crystal	space group	method	remark	result
Cu1 In1 O1 S1	C2/m, #12	AM05	doubtful	hole eff. mass (directional harmonic avg.) 0.938 m_e
Au1 P1 Sr2	Fm-3m, #225	DFT-PBEsol	-	hole eff. mass (directional harmonic avg.) 0.152 m_e; Hill-averaged shear modulus GH 30.69 GPa; Young's modulus (Voigt–Reuss–Hill average) 76.64 GPa; elastic constant C11 108.6 GPa; elastic constant C12 21.99 GPa
Ag1 B1 O4 Si1	I-4, #82	MS-PBEl	doubtful	hole eff. mass (directional harmonic avg.) 3.661 m_e
Cu2 Li1 Se4 V1	P-42m, #111	DFT-PBEsol	doubtful	hole eff. mass (directional harmonic avg.) 0.686 m_e
Al4 As7 Ga3	I-4m2, #119	mTASK	-	hole eff. mass (directional harmonic avg.) 0.247 m_e
In1 Mg2 Na1 S1 Se3	Cm, #8	DFT (r2SCAN)	doubtful	hole eff. mass (directional harmonic avg.) 0.722 m_e
K1 S1 Se1 Tl1	Ima2, #46	optB88-vdW	-	hole eff. mass (directional harmonic avg.) 0.973 m_e; ΔE_mix vs. I4/mcm KTlSe2 and I4/mcm KTlS2 6.013 meV per atom
Br6 Na2 Sn1 Sr1	R3, #146	vdW-DF	doubtful	hole eff. mass (directional harmonic avg.) 2.741 m_e
Mg1 O4 Sc2	Imma, #74	DFT-PBEsol	doubtful	hole eff. mass (directional harmonic avg.) 2.792 m_e
Na2 S1 Se3 Sn1 Zn1	Cm, #8	TASK	doubtful	hole eff. mass (directional harmonic avg.) 1.208 m_e
Mg1 Pb2 Sn2 Te5	Imm2, #44	DFT (r2SCAN)	-	hole eff. mass (directional harmonic avg.) 0.170 m_e
Bi1 Sc3 Te6	R3m, #160	r2SCAN+rVV10	-	hole eff. mass (directional harmonic avg.) 0.581 m_e
Cl4 Ga1 Mo1 O1	C2, #5	hybrid DFT (HSE06)	-	hole eff. mass (directional harmonic avg.) 1.064 m_e; maximum spin magnetic moment on a single atom 0.476 μ_B
F6 Hg1 Zr1	R-3, #148	DFT-PBEsol	doubtful	hole eff. mass (directional harmonic avg.) 1.120 m_e
Al2 In1 N4 Sc1	P-4m2, #115	DFT (LDA)	-	hole eff. mass (directional harmonic avg.) 0.986 m_e
InGaV2O8	C2/m	DFT-PBEsol	doubtful	hole eff. mass (directional harmonic avg.) 1.873 m_e
Li3NbSe2Te2	Cmm2	DFT-PBEsol	-	hole eff. mass (directional harmonic avg.) 1.123 m_e; Hill-averaged shear modulus GH 4.32 GPa; Young's modulus (Voigt–Reuss–Hill average) 11.19 GPa; ν_VRH 0.296; vL (polycrystal) 2.086 km s⁻¹
Mg3HgS4	Cmmm	DFT (r2SCAN)	doubtful	hole eff. mass (directional harmonic avg.) 0.488 m_e
Cd1 Mg2 O6 Te1	R3, #146	PBEsol+D3	-	hole eff. mass (directional harmonic avg.) 1.803 m_e
Ge1 Li1 Na1 Pb1 S4	I-4, #82	r2SCAN+rVV10+SOC	-	hole eff. mass (directional harmonic avg.) 0.727 m_e
thallium indium disulfide (TlInS2)	R3m, #160	MGGAC	-	hole eff. mass (directional harmonic avg.) 0.385 m_e
Ra1 Se3 Sr2	P-3m1, #164	vdW-DF2	-	hole eff. mass (directional harmonic avg.) 0.520 m_e; Hill-averaged shear modulus GH 23.20 GPa; Young's modulus (Voigt–Reuss–Hill average) 57.43 GPa; elastic constant C11 64.63 GPa; elastic constant C12 19.37 GPa
Bi1 P4 Sb3 Te4	P1, #1	vdW-DF-cx	doubtful: the gap is so narrow that the bands may be inverted	hole eff. mass (directional harmonic avg.) 0.425 m_e
Al1 Cs1 Te2	I4/mcm, #140	DFT (r2SCAN)	-	hole eff. mass (directional harmonic avg.) 0.615 m_e
Mg2 P1 Rb2 Sb1	P4mm, #99	TPSS	doubtful	hole eff. mass (directional harmonic avg.) 0.568 m_e
Ba1 Li1 Sb1	P4/nmm, #129	DFT (LDA)	doubtful: the gap is so narrow that the bands may be inverted	hole eff. mass (directional harmonic avg.) 0.151 m_e
Al4 S1 Se1 Te2	R3m, #160	r2SCAN+D3(BJ)	-	hole eff. mass (directional harmonic avg.) 0.482 m_e
Ba2 S2 Se2 Zr1	I4/mmm, #139	TASK	doubtful	hole eff. mass (directional harmonic avg.) 0.696 m_e
Ga2 O6 Pb3	I4/mmm, #139	DFT-PBEsol	doubtful	hole eff. mass (directional harmonic avg.) 0.963 m_e
Bi2ScAlO6	R3	DFT (LDA)	doubtful	hole eff. mass (directional harmonic avg.) 2.030 m_e
Cu1 In3 P2 Te2	P-4m2, #115	DFT (r2SCAN)	doubtful: the gap is so narrow that the bands may be inverted	hole eff. mass (directional harmonic avg.) 0.115 m_e
Ge3 Se2 Te1	P2_1/m, #11	BEEF-vdW	-	hole eff. mass (directional harmonic avg.) 0.169 m_e